DFT results

crystal	space group	system	method	remark	largest spin moment on one atom [μB]	lab value
Ta4MoS10	R3m, no. 160	vanadium-for-tantalum substitution (site 4 of 4), 8.33% V-doped	r2SCAN+D3(BJ)	-	1.531	-
TiNiO3	R3c, no. 161	-	DFT (PBEsol)	not the ground state	1.487	TiNiO3 (R-3): ordered moment 2.3 μB (for Ni, neutron diffraction)
CsCrSe2	R-3m, no. 166	-	DFT (PBEsol)	-	3.003	-
Li10C19PO20	Cm, no. 8	-	r2SCAN meta-GGA	-	0.137	-
FeNi7	P-6m2	Ag substituting for Ni (site 1 of 4), 3.57% Ag	DFT-LDA	-	2.357	-
beta′-MoO3	P21/c, no. 14	yttrium-for-molybdenum substitution (YMo) (site 2 of 2), substitution level 1/8	DFT (PBEsol)	-	0.566	-
CrIr3	Pm-3m, no. 221	-	r2SCAN meta-GGA	-	2.344	-
MnS2O6F2	P-3, no. 147	2D sheet, 1 layer thick	rVV10	-	4.367	-